GeBi2Se2Te2 in No. 160 by PET-OMat-S (machine-learned potential) (remark: doubtful: it includes the strain energy of another functional's geometry) -> formation energy -0.23 eV/atom
AlCo2Fe3 in No. 123 by PBEsol -> bulk modulus 193 GPa
FeAs2 in Pnnm, (100) surface, 10.5 Å film by PBEsol -> work function 4.74 eV
ordered SrHf0.5Ti0.5O3 in No. 87, (1 0 0)-oriented surface, 8.4 Å film by PBEsol -> ionization potential 6.16 eV